Relaxed structures from a DFT study of these cases:
- GaCl3 adsorbed on a full inhibitor layer of butanethiol (bound by BuSH → C4H9S* + ½ H2; 5.6 per nm²) on bare TiN(100)
- the reaction [C4H9S]* + GaCl3 → Cl* + [C4H9S]GaCl2 at a full inhibitor layer of butanethiol (bound by BuSH → C4H9S* + ½ H2; 5.6 per nm²) on bare TiN(100)
- the reaction GaCl3 → GaCl2* + Cl* at a full inhibitor layer of butanethiol (bound by BuSH → C4H9S* + ½ H2; 5.6 per nm²) on bare TiN(100)
- GaCl3 adsorbed on a full inhibitor layer of butanethiol (bound by BuSH → C4H9S* + ½ H2; 5.6 per nm²), less one molecule per cell, on bare TiN(100)
- the reaction [C4H9S]* + GaCl3 → Cl* + [C4H9S]GaCl2 at a full inhibitor layer of butanethiol (bound by BuSH → C4H9S* + ½ H2; 5.6 per nm²), less one molecule per cell, on bare TiN(100)
- the reaction GaCl3 → GaCl2* + Cl* at a full inhibitor layer of butanethiol (bound by BuSH → C4H9S* + ½ H2; 5.6 per nm²), less one molecule per cell, on bare TiN(100)

They can include metastable forms and reference structures, such as a clean host or a free molecule. Learned potentials proposed many of the starting structures, and made any amorphous part.

A slab (C36Cl3GaH81N80S9Ti80), relaxed in r2SCAN+rVV10 with the first 80 atoms held:
290
Lattice="13.3585 0 0 0 13.3585 0 0 0 30" pbc="T T F"
N 0 0 6
N 6.679 0 6
Ti 4.676 0.668 6
Ti 11.355 0.668 6
N 2.672 1.336 6
N 9.351 1.336 6
Ti 0.668 2.004 6
Ti 7.347 2.004 6
N 5.343 2.672 6
N 12.023 2.672 6
Ti 3.34 3.34 6
Ti 10.019 3.34 6
N 1.336 4.008 6
N 8.015 4.008 6
Ti 6.011 4.676 6
Ti 12.691 4.676 6
N 4.008 5.343 6
N 10.687 5.343 6
Ti 2.004 6.011 6
Ti 8.683 6.011 6
N 0 6.679 6
N 6.679 6.679 6
Ti 4.676 7.347 6
Ti 11.355 7.347 6
N 2.672 8.015 6
N 9.351 8.015 6
Ti 0.668 8.683 6
Ti 7.347 8.683 6
N 5.343 9.351 6
N 12.023 9.351 6
Ti 3.34 10.019 6
Ti 10.019 10.019 6
N 1.336 10.687 6
N 8.015 10.687 6
Ti 6.011 11.355 6
Ti 12.691 11.355 6
N 4.008 12.023 6
N 10.687 12.023 6
Ti 2.004 12.691 6
Ti 8.683 12.691 6
Ti 0 0 8.112
Ti 6.679 0 8.112
N 4.676 0.668 8.112
N 11.355 0.668 8.112
Ti 2.672 1.336 8.112
Ti 9.351 1.336 8.112
N 0.668 2.004 8.112
N 7.347 2.004 8.112
Ti 5.343 2.672 8.112
Ti 12.023 2.672 8.112
N 3.34 3.34 8.112
N 10.019 3.34 8.112
Ti 1.336 4.008 8.112
Ti 8.015 4.008 8.112
N 6.011 4.676 8.112
N 12.691 4.676 8.112
Ti 4.008 5.343 8.112
Ti 10.687 5.343 8.112
N 2.004 6.011 8.112
N 8.683 6.011 8.112
Ti 0 6.679 8.112
Ti 6.679 6.679 8.112
N 4.676 7.347 8.112
N 11.355 7.347 8.112
Ti 2.672 8.015 8.112
Ti 9.351 8.015 8.112
N 0.668 8.683 8.112
N 7.347 8.683 8.112
Ti 5.343 9.351 8.112
Ti 12.023 9.351 8.112
N 3.34 10.019 8.112
N 10.019 10.019 8.112
Ti 1.336 10.687 8.112
Ti 8.015 10.687 8.112
N 6.011 11.355 8.112
N 12.691 11.355 8.112
Ti 4.008 12.023 8.112
Ti 10.687 12.023 8.112
N 2.004 12.691 8.112
N 8.683 12.691 8.112
Ti 4.672 0.657 10.233
Ti 11.377 0.673 10.244
N 2.673 1.347 10.249
Ti 7.375 2.007 10.235
Ti 10.027 3.315 10.247
Ti 6.013 4.647 10.23
Ti 1.992 5.981 10.212
Ti 8.665 6.006 10.22
Ti 4.68 7.336 10.199
Ti 11.335 7.349 10.232
N 2.667 8.01 10.227
Ti 0.641 8.67 10.192
Ti 7.327 8.68 10.227
N 5.337 9.358 10.247
Ti 3.352 10.034 10.193
Ti 10.032 10.023 10.225
N 1.328 10.692 10.229
Ti 6.026 11.366 10.223
Ti 12.668 11.362 10.229
Ti 2.009 12.717 10.227
Ti 8.683 12.684 10.239
N 0.008 0.003 10.258
N 6.682 0.006 10.262
N 9.365 1.321 10.283
Ti 0.669 2.018 10.27
N 5.348 2.655 10.279
N 12.032 2.677 10.273
Ti 3.335 3.35 10.253
N 1.335 4.006 10.277
N 8.023 4.003 10.264
Ti 12.702 4.677 10.252
N 4.011 5.337 10.269
N 10.681 5.336 10.262
N 6.669 6.668 10.267
N 13.345 6.678 10.276
N 9.336 8.02 10.262
N 12.019 9.346 10.264
N 8.018 10.675 10.269
N 4.012 12.02 10.262
N 10.683 12.03 10.271
N 4.657 7.399 12.239
Ti 2.668 8.008 12.202
N 0.717 8.714 12.215
N 3.267 9.99 12.219
Ti 1.335 10.696 12.214
N 4.632 0.623 12.27
N 11.408 0.678 12.282
Ti 2.661 1.345 12.33
N 7.407 2.028 12.282
Ti 5.375 2.634 12.345
N 10.04 3.307 12.339
N 6.028 4.62 12.292
Ti 10.659 5.337 12.273
N 8.672 6.049 12.267
N 2.005 6.051 12.282
Ti 6.633 6.657 12.317
N 11.275 7.326 12.296
N 7.251 8.651 12.27
N 10.076 10.045 12.267
N 6.062 11.376 12.285
N 8.611 12.645 12.274
N 2.03 12.675 12.311
Ti 6.68 0 12.401
Ti 9.383 1.298 12.39
N 0.683 2.011 12.368
Ti 12.064 2.689 12.385
N 3.371 3.365 12.353
N 12.671 4.705 12.369
Ti 4.027 5.337 12.437
Ti 13.332 6.716 12.396
Ti 9.328 8.031 12.369
Ti 12.041 9.33 12.369
Ti 5.319 9.378 12.356
Ti 8.02 10.648 12.363
N 12.678 11.33 12.359
Ti 4.015 11.992 12.354
Ti 10.677 12.025 12.398
Ti 0.009 13.304 12.351
Ti 8.032 4.009 12.454
Ti 1.344 4.076 12.456
S 13.004 8.117 14.507
S 8.898 9.297 14.504
S 4.786 10.589 14.504
S 10.182 13.264 14.537
S 6.415 1.182 14.581
S 4.663 6.199 14.599
S 8.445 4.911 14.678
Cl 2.796 1.576 14.79
Cl 1.382 4.526 14.784
H 2.539 9.732 14.796
S 0.582 12.603 14.9
H 6.689 8.447 14.956
S 12.14 2.41 15.064
H 10.869 7.164 15.093
H 8.051 12.349 15.236
C 3.452 9.738 15.408
H 11.825 11.559 15.424
H 4.551 13.261 15.446
H 3.929 4.115 15.548
C 7.616 8.522 15.534
H 3.761 8.695 15.537
C 11.801 7.356 15.636
Ga 0.703 1.396 15.674
C 9.024 12.5 15.714
H 7.941 7.501 15.752
C 5.493 0.262 15.857
H 7.272 3.233 15.941
H 11.095 4.348 15.948
C 4.573 4.923 15.898
H 12.227 6.394 15.932
H 9.425 11.51 15.944
H 13.231 10.676 16.04
C 12.773 11.664 15.952
C 8.159 3.842 16.126
H 5.576 4.522 16.056
H 6.088 12.731 16.082
H 9 3.15 16.221
C 11.87 3.689 16.352
H 12.794 4.254 16.455
H 11.18 9.204 16.535
H 6.99 10.307 16.544
H 2.721 11.374 16.598
H 8.377 0.911 16.754
C 7.382 9.318 16.807
C 3.179 10.391 16.755
H 4.667 1.969 16.878
H 3.033 5.989 16.932
C 11.541 8.222 16.858
C 8.907 13.339 16.983
C 5.262 1.081 17.115
H 1.346 9.319 17.115
H 7.164 5.402 17.209
C 4.004 5.54 17.168
H 5.455 8.479 17.24
H 12.1 13.284 17.175
H 9.911 0.268 17.314
H 9.568 7.489 17.262
H 8.337 9.483 17.317
H 4.131 10.57 17.267
C 12.602 12.317 17.308
C 7.995 4.704 17.368
H 12.484 8.382 17.393
H 6.224 1.441 17.494
H 10.468 2.545 17.516
H 8.885 5.327 17.5
H 4.656 6.355 17.503
C 2.286 9.526 17.639
Cl 1.278 1.751 17.747
C 11.435 3.033 17.66
H 0.227 12.537 17.733
C 10.524 7.574 17.788
H 2.766 8.551 17.787
C 6.415 8.616 17.751
H 7.211 12.284 17.795
H 3.586 13.29 17.808
H 12.146 2.244 17.911
H 3.175 3.72 17.933
H 10.826 11.251 17.874
H 10.85 6.552 17.995
H 6.791 7.609 17.967
C 8.207 12.598 18.119
C 4.556 0.263 18.193
C 3.834 4.52 18.284
H 12.951 5.404 18.349
C 11.815 11.467 18.291
H 8.751 11.672 18.338
H 12.313 10.501 18.413
H 5.135 12.712 18.393
H 6.852 3.271 18.487
H 4.8 4.053 18.505
C 7.739 3.896 18.634
H 10.551 4.719 18.684
H 8.573 3.207 18.805
C 11.355 3.996 18.846
H 9.975 9.333 18.944
H 5.828 10.384 18.868
H 1.537 11.153 18.865
C 2.014 10.178 18.988
C 10.33 8.312 19.105
C 6.212 9.377 19.054
H 7.515 0.982 19.209
C 12.658 4.726 19.155
H 3.72 1.908 19.325
H 0.119 4.018 19.297
C 8.089 0.072 19.388
H 2.287 5.596 19.353
C 4.35 1.033 19.49
H 2.946 10.339 19.537
H 11.238 13.144 19.534
C 3.261 5.141 19.55
H 7.156 9.482 19.595
H 1.361 9.561 19.61
C 11.682 12.152 19.643
H 11.054 3.413 19.723
H 6.692 5.463 19.703
H 9.598 7.804 19.738
H 11.268 8.375 19.663
H 5.504 8.866 19.71
H 9.073 0.372 19.756
H 5.302 1.378 19.902
C 7.541 4.789 19.85
H 3.921 5.922 19.939
H 8.425 5.407 20.029
H 12.563 5.324 20.064
H 12.662 12.283 20.107
H 3.865 0.412 20.246
H 7.59 12.874 20.184
H 3.127 4.397 20.338
H 11.057 11.576 20.328
H 7.351 4.207 20.753

A slab (C36Cl3GaH81N80S9Ti80), relaxed in r2SCAN+rVV10 with the first 80 atoms held:
290
Lattice="13.3585 0 0 0 13.3585 0 0 0 30" pbc="T T F"
N 0 0 6
N 6.679 0 6
Ti 4.676 0.668 6
Ti 11.355 0.668 6
N 2.672 1.336 6
N 9.351 1.336 6
Ti 0.668 2.004 6
Ti 7.347 2.004 6
N 5.343 2.672 6
N 12.023 2.672 6
Ti 3.34 3.34 6
Ti 10.019 3.34 6
N 1.336 4.008 6
N 8.015 4.008 6
Ti 6.011 4.676 6
Ti 12.691 4.676 6
N 4.008 5.343 6
N 10.687 5.343 6
Ti 2.004 6.011 6
Ti 8.683 6.011 6
N 0 6.679 6
N 6.679 6.679 6
Ti 4.676 7.347 6
Ti 11.355 7.347 6
N 2.672 8.015 6
N 9.351 8.015 6
Ti 0.668 8.683 6
Ti 7.347 8.683 6
N 5.343 9.351 6
N 12.023 9.351 6
Ti 3.34 10.019 6
Ti 10.019 10.019 6
N 1.336 10.687 6
N 8.015 10.687 6
Ti 6.011 11.355 6
Ti 12.691 11.355 6
N 4.008 12.023 6
N 10.687 12.023 6
Ti 2.004 12.691 6
Ti 8.683 12.691 6
Ti 0 0 8.112
Ti 6.679 0 8.112
N 4.676 0.668 8.112
N 11.355 0.668 8.112
Ti 2.672 1.336 8.112
Ti 9.351 1.336 8.112
N 0.668 2.004 8.112
N 7.347 2.004 8.112
Ti 5.343 2.672 8.112
Ti 12.023 2.672 8.112
N 3.34 3.34 8.112
N 10.019 3.34 8.112
Ti 1.336 4.008 8.112
Ti 8.015 4.008 8.112
N 6.011 4.676 8.112
N 12.691 4.676 8.112
Ti 4.008 5.343 8.112
Ti 10.687 5.343 8.112
N 2.004 6.011 8.112
N 8.683 6.011 8.112
Ti 0 6.679 8.112
Ti 6.679 6.679 8.112
N 4.676 7.347 8.112
N 11.355 7.347 8.112
Ti 2.672 8.015 8.112
Ti 9.351 8.015 8.112
N 0.668 8.683 8.112
N 7.347 8.683 8.112
Ti 5.343 9.351 8.112
Ti 12.023 9.351 8.112
N 3.34 10.019 8.112
N 10.019 10.019 8.112
Ti 1.336 10.687 8.112
Ti 8.015 10.687 8.112
N 6.011 11.355 8.112
N 12.691 11.355 8.112
Ti 4.008 12.023 8.112
Ti 10.687 12.023 8.112
N 2.004 12.691 8.112
N 8.683 12.691 8.112
Ti 4.688 0.656 10.208
Ti 11.365 0.665 10.224
N 2.673 1.338 10.23
Ti 0.652 2.004 10.213
Ti 7.367 2.022 10.231
N 12.02 2.671 10.246
Ti 3.346 3.358 10.235
N 1.334 4.008 10.239
Ti 6.003 4.672 10.236
Ti 1.99 6.017 10.226
Ti 8.699 6.015 10.235
Ti 4.676 7.349 10.229
Ti 11.337 7.357 10.235
Ti 0.667 8.699 10.226
Ti 7.331 8.675 10.236
Ti 3.323 10.005 10.231
Ti 10.037 10.026 10.226
Ti 12.673 11.347 10.229
Ti 6.019 11.356 10.215
Ti 2.008 12.67 10.196
Ti 8.667 12.689 10.238
N 6.68 0.013 10.263
N 9.359 1.332 10.279
N 5.346 2.668 10.264
Ti 10.024 3.34 10.259
N 8.019 4.02 10.28
Ti 12.686 4.669 10.262
N 10.692 5.343 10.264
N 3.999 5.353 10.271
N 6.679 6.671 10.267
N 13.347 6.686 10.266
N 2.667 8.01 10.264
N 9.342 8.027 10.272
N 12.023 9.349 10.264
N 5.333 9.356 10.272
N 1.326 10.69 10.272
N 8.018 10.677 10.266
N 4.013 12.008 10.255
N 10.678 12.03 10.267
N 0.005 13.347 10.266
Ti 2.678 1.332 12.21
N 6.064 11.386 12.239
N 2.07 12.706 12.202
N 4.613 0.626 12.253
N 11.41 0.662 12.255
N 0.693 1.979 12.3
N 7.417 2.04 12.269
Ti 12.042 2.649 12.315
Ti 1.34 4 12.301
N 5.936 4.642 12.283
Ti 3.977 5.376 12.349
N 1.946 5.998 12.271
N 8.735 6.054 12.264
Ti 13.34 6.712 12.302
N 4.716 7.371 12.278
N 11.319 7.355 12.302
N 0.705 8.706 12.279
N 7.268 8.65 12.286
N 3.269 9.991 12.293
N 10.072 10.052 12.263
N 12.634 11.342 12.298
N 8.591 12.657 12.27
Ti 6.655 0.041 12.362
Ti 9.366 1.318 12.383
Ti 5.339 2.675 12.367
N 3.354 3.333 12.371
N 10.017 3.328 12.397
Ti 8.016 4.04 12.386
N 12.705 4.675 12.381
Ti 10.711 5.32 12.358
Ti 6.684 6.665 12.376
Ti 2.673 8.008 12.404
Ti 9.34 8.047 12.375
Ti 5.32 9.37 12.377
Ti 1.317 10.719 12.383
Ti 8.01 10.674 12.367
Ti 4.025 11.997 12.363
Ti 10.677 12.042 12.387
Ti 0.032 13.342 12.378
Ti 12.03 9.348 12.454
S 6.125 1.542 14.489
S 7.516 5.516 14.503
S 8.875 9.475 14.509
S 4.944 10.904 14.505
S 1.054 12.341 14.497
S 10.107 13.325 14.524
S 3.482 7.058 14.598
S 12.87 8.704 14.682
Cl 12.187 2.076 14.818
Cl 1.632 3.803 14.819
H 3.85 0.811 14.885
S 11.359 5.405 14.968
H 5.326 4.711 15.118
H 7.882 12.552 15.104
H 6.705 8.615 15.161
H 2.786 10.167 15.301
H 1.253 6.56 15.395
C 4.722 1.023 15.519
H 12.275 11.854 15.495
Ga 12.922 3.966 15.645
H 10.756 8.028 15.606
C 8.818 12.729 15.647
C 6.257 4.902 15.663
C 7.649 8.811 15.682
C 3.76 10.341 15.767
H 9.059 3.648 15.862
C 2.233 6.655 15.873
C 13.299 11.92 15.871
H 5.005 0.075 15.977
H 6.62 3.941 16.034
H 8.038 7.845 16.013
C 11.718 8.302 16.039
H 9.161 11.761 16.019
H 4.109 3.003 16.105
H 4.133 9.375 16.11
H 0.236 10.921 16.196
H 2.514 5.678 16.266
H 9.51 6.032 16.292
H 8.197 1.285 16.406
H 5.544 6.778 16.426
C 10.292 5.289 16.461
H 12.147 7.405 16.489
H 6.942 10.653 16.523
H 13.153 0.564 16.643
C 4.391 2.059 16.581
H 3.139 12.229 16.568
C 9.681 3.924 16.719
H 1.697 8.575 16.676
H 10.998 10.216 16.719
C 8.6 0.346 16.8
H 10.459 3.159 16.796
C 6.02 5.872 16.811
H 2.362 1.45 16.931
C 7.438 9.742 16.867
C 3.655 11.332 16.92
C 2.149 7.642 17.024
C 0.042 12.925 17.009
C 11.517 9.341 17.124
H 5.296 2.264 17.164
H 6.983 6.18 17.23
H 4.663 11.643 17.221
H 9.564 0.583 17.267
H 10.913 5.621 17.295
H 8.413 10.045 17.265
H 3.156 7.882 17.376
H 6.714 12.835 17.354
H 1.078 12.974 17.359
C 3.281 1.59 17.512
H 4.183 5.002 17.496
H 12.484 9.688 17.499
H 5.651 8.791 17.591
Cl 13.147 3.857 17.786
H 0.351 6.755 17.807
H 11.472 12.395 17.799
C 7.656 13.113 17.842
H 3.552 0.608 17.906
C 5.165 5.252 17.909
H 9.77 8.348 17.901
H 1.921 10.466 17.855
H 8.209 3.042 17.996
C 8.858 3.919 18.009
H 8.194 4.788 18.022
C 6.628 9.093 17.983
C 2.939 10.754 18.136
H 5.611 4.298 18.213
C 1.338 7.053 18.176
H 8.087 12.177 18.211
C 12.485 12.577 18.178
H 2.703 3.521 18.322
H 7.124 8.166 18.293
C 10.721 8.74 18.281
H 3.443 9.829 18.433
H 1.815 6.122 18.505
H 12.814 11.636 18.632
H 6.815 1.56 18.716
C 3.021 2.538 18.673
H 11.269 7.875 18.676
H 12.083 1.252 18.802
H 4.549 7.099 18.881
H 5.937 10.921 18.93
C 7.366 0.668 19.024
H 9.933 10.617 19.04
C 4.997 6.136 19.137
H 0.655 8.907 19.084
H 2.287 12.584 19.124
C 12.449 0.316 19.231
C 6.439 9.989 19.198
H 2.229 2.156 19.321
H 3.921 2.669 19.28
H 10.35 3.021 19.302
C 9.699 3.899 19.279
C 2.886 11.695 19.333
H 10.342 4.778 19.359
C 1.175 7.988 19.366
C 10.462 9.732 19.407
H 8.291 0.999 19.505
H 0.089 0.513 19.63
H 5.961 6.338 19.611
H 7.4 10.251 19.647
H 3.887 12.031 19.617
H 6.764 0.155 19.777
H 2.144 8.273 19.783
H 11.399 10.076 19.85
H 4.353 5.658 19.879
H 5.836 9.495 19.964
H 11.802 0.048 20.069
H 9.065 3.872 20.167
H 0.599 7.511 20.161
H 9.86 9.287 20.201
H 2.444 11.197 20.199

A slab (C32ClH72N80S8Ti80), relaxed in r2SCAN+rVV10 with the first 80 atoms held:
273
Lattice="13.3585 0 0 0 13.3585 0 0 0 30" pbc="T T F"
N 0 0 6
N 6.679 0 6
Ti 4.676 0.668 6
Ti 11.355 0.668 6
N 2.672 1.336 6
N 9.351 1.336 6
Ti 0.668 2.004 6
Ti 7.347 2.004 6
N 5.343 2.672 6
N 12.023 2.672 6
Ti 3.34 3.34 6
Ti 10.019 3.34 6
N 1.336 4.008 6
N 8.015 4.008 6
Ti 6.011 4.676 6
Ti 12.691 4.676 6
N 4.008 5.343 6
N 10.687 5.343 6
Ti 2.004 6.011 6
Ti 8.683 6.011 6
N 0 6.679 6
N 6.679 6.679 6
Ti 4.676 7.347 6
Ti 11.355 7.347 6
N 2.672 8.015 6
N 9.351 8.015 6
Ti 0.668 8.683 6
Ti 7.347 8.683 6
N 5.343 9.351 6
N 12.023 9.351 6
Ti 3.34 10.019 6
Ti 10.019 10.019 6
N 1.336 10.687 6
N 8.015 10.687 6
Ti 6.011 11.355 6
Ti 12.691 11.355 6
N 4.008 12.023 6
N 10.687 12.023 6
Ti 2.004 12.691 6
Ti 8.683 12.691 6
Ti 0 0 8.112
Ti 6.679 0 8.112
N 4.676 0.668 8.112
N 11.355 0.668 8.112
Ti 2.672 1.336 8.112
Ti 9.351 1.336 8.112
N 0.668 2.004 8.112
N 7.347 2.004 8.112
Ti 5.343 2.672 8.112
Ti 12.023 2.672 8.112
N 3.34 3.34 8.112
N 10.019 3.34 8.112
Ti 1.336 4.008 8.112
Ti 8.015 4.008 8.112
N 6.011 4.676 8.112
N 12.691 4.676 8.112
Ti 4.008 5.343 8.112
Ti 10.687 5.343 8.112
N 2.004 6.011 8.112
N 8.683 6.011 8.112
Ti 0 6.679 8.112
Ti 6.679 6.679 8.112
N 4.676 7.347 8.112
N 11.355 7.347 8.112
Ti 2.672 8.015 8.112
Ti 9.351 8.015 8.112
N 0.668 8.683 8.112
N 7.347 8.683 8.112
Ti 5.343 9.351 8.112
Ti 12.023 9.351 8.112
N 3.34 10.019 8.112
N 10.019 10.019 8.112
Ti 1.336 10.687 8.112
Ti 8.015 10.687 8.112
N 6.011 11.355 8.112
N 12.691 11.355 8.112
Ti 4.008 12.023 8.112
Ti 10.687 12.023 8.112
N 2.004 12.691 8.112
N 8.683 12.691 8.112
Ti 4.689 0.653 10.214
Ti 11.376 0.683 10.234
N 2.67 1.337 10.238
Ti 0.638 1.994 10.219
Ti 7.36 2.023 10.246
Ti 10.03 3.314 10.243
Ti 3.359 3.353 10.244
N 1.338 4.002 10.243
Ti 5.999 4.663 10.237
Ti 12.688 4.674 10.22
N 10.681 5.342 10.24
Ti 1.99 6.021 10.218
Ti 8.67 6.02 10.217
Ti 4.688 7.337 10.238
Ti 11.342 7.363 10.216
Ti 0.678 8.691 10.227
Ti 7.33 8.678 10.233
Ti 3.331 10.001 10.232
Ti 10.023 10.03 10.22
Ti 6.026 11.356 10.224
Ti 12.676 11.353 10.239
Ti 2.015 12.669 10.211
Ti 8.676 12.697 10.247
N 6.684 0.012 10.269
N 9.36 1.328 10.283
N 5.347 2.662 10.27
N 12.024 2.68 10.27
N 8.019 4.014 10.279
N 3.998 5.347 10.27
N 6.676 6.667 10.272
N 13.346 6.687 10.255
N 2.676 8.004 10.271
N 9.338 8.029 10.259
N 12.027 9.348 10.268
N 5.336 9.354 10.268
N 1.328 10.688 10.264
N 8.019 10.682 10.27
N 4.016 12.004 10.26
N 10.683 12.038 10.272
N 0.011 13.346 10.272
N 4.615 0.618 12.241
Ti 2.68 1.336 12.217
Ti 1.321 4.005 12.238
Ti 10.686 5.345 12.227
N 8.732 6.052 12.249
N 11.277 7.332 12.25
N 2.072 12.706 12.243
N 11.441 0.7 12.256
N 0.696 1.988 12.337
N 7.419 2.036 12.307
N 5.94 4.638 12.299
N 12.691 4.709 12.32
N 1.92 5.986 12.266
N 4.729 7.373 12.278
N 0.718 8.711 12.282
N 7.279 8.65 12.295
N 3.272 9.981 12.288
N 10.076 10.054 12.253
N 12.623 11.324 12.292
N 6.07 11.383 12.26
N 8.611 12.661 12.293
Ti 6.665 0.037 12.371
Ti 9.388 1.329 12.393
Ti 5.339 2.662 12.382
N 3.331 3.333 12.426
N 10.021 3.345 12.382
Ti 8.019 4.024 12.396
Ti 3.991 5.341 12.383
Ti 6.698 6.648 12.379
Ti 13.346 6.701 12.364
Ti 2.68 7.98 12.368
Ti 9.33 8.053 12.367
Ti 12.034 9.316 12.359
Ti 5.337 9.363 12.379
Ti 1.33 10.708 12.378
Ti 8.025 10.675 12.374
Ti 4.03 11.979 12.357
Ti 10.681 12.038 12.386
Ti 0.028 13.335 12.373
Ti 12.058 2.688 12.488
S 10.259 0.064 14.492
S 6.014 1.449 14.525
S 7.639 5.396 14.538
S 3.568 6.643 14.519
S 12.867 7.896 14.526
S 8.957 9.447 14.516
S 4.924 10.747 14.517
S 0.921 12.077 14.507
H 3.918 0.269 14.703
Cl 12.288 2.917 14.801
H 10.703 6.858 14.781
H 1.382 5.746 15.046
H 8.053 12.603 15.034
H 2.741 9.907 15.123
H 12.095 11.221 15.076
H 5.481 4.544 15.191
H 6.792 8.611 15.18
H 3.307 2.62 15.255
C 4.536 0.855 15.397
C 11.599 6.935 15.413
C 2.315 5.888 15.605
H 11.993 5.922 15.55
C 13.033 11.364 15.624
C 8.959 12.836 15.607
C 6.426 4.715 15.717
C 7.742 8.784 15.699
C 3.688 10.048 15.657
H 2.684 4.902 15.901
H 4.045 9.057 15.945
H 0.033 10.371 15.909
C 3.71 1.96 16.037
H 6.803 3.741 16.037
H 8.115 7.812 16.025
H 9.305 11.9 16.05
H 4.88 0.148 16.157
H 1.943 0.751 16.235
H 8.333 1.446 16.175
H 1.679 7.732 16.484
H 7.146 10.674 16.53
H 12.384 13.197 16.539
H 5.847 6.606 16.552
H 10.708 8.504 16.574
H 3.041 11.883 16.56
C 8.663 0.526 16.668
H 4.354 2.587 16.664
H 1.245 3.094 16.803
C 2.082 6.772 16.822
C 11.227 7.555 16.751
C 12.811 12.236 16.849
C 2.572 1.381 16.873
C 6.221 5.64 16.906
C 7.548 9.72 16.883
C 3.495 10.939 16.875
H 9.482 6.32 16.987
H 6.77 12.955 17.069
H 9.582 0.772 17.21
H 3.047 6.985 17.295
H 12.138 7.796 17.309
H 8.524 9.937 17.337
H 4.475 11.184 17.303
H 0.419 12.456 17.318
H 7.187 5.828 17.39
H 0.186 5.916 17.376
H 10.951 11.296 17.384
C 1.721 2.446 17.544
H 4.276 4.903 17.454
H 5.633 8.959 17.492
H 1.645 10.051 17.519
C 7.587 0.053 17.641
H 3.002 0.718 17.633
C 10.355 6.617 17.58
H 10.909 5.692 17.777
H 6.579 1.947 17.855
C 5.248 5.063 17.931
C 1.144 6.154 17.851
C 6.62 9.128 17.938
C 2.628 10.283 17.943
C 11.902 11.555 17.866
H 0.922 1.999 18.141
H 2.328 3.068 18.207
H 1.556 5.199 18.192
H 6.989 8.141 18.233
H 3.069 9.319 18.225
H 12.353 10.603 18.172
H 5.598 4.075 18.251
H 7.992 12.617 18.277
C 7.036 1.186 18.494
H 0.52 8.037 18.739
H 9.353 8.17 18.714
H 11.169 0.006 18.806
H 4.726 6.954 18.864
C 9.913 7.249 18.893
H 6.12 11.005 18.911
H 2.015 12.116 18.931
C 0.925 7.07 19.048
H 7.827 1.671 19.071
C 11.647 12.424 19.089
H 6.276 0.834 19.195
C 5.079 5.96 19.151
C 6.487 10.009 19.172
C 2.466 11.153 19.182
H 9.276 6.577 19.471
H 10.777 7.505 19.512
H 1.867 7.263 19.567
H 3.434 11.354 19.647
H 12.585 12.671 19.592
H 6.029 6.092 19.675
H 7.454 10.136 19.666
H 0.231 6.631 19.768
H 11.001 11.924 19.813
H 4.361 5.542 19.859
H 5.796 9.576 19.898
H 1.83 10.671 19.928
